Calculated properties

- HfO2 (space group Pca21), Hf vacancy: PBE0 (remark: v_Hf(-4) may not be converged; v_Hf can rearrange into a lower defect) metastable (3-/4-) CTL above the VBM 2.25 eV